First-principles data

compound	space group	system	method	average volume per atom [Å3/atom]
CsPbSb	P63mc, #186	-	DFT (PBEsol)	42.0
CsLuCl2Br2	R3m, #160	at 0.5 GPa	DFT (PBEsol)	31.8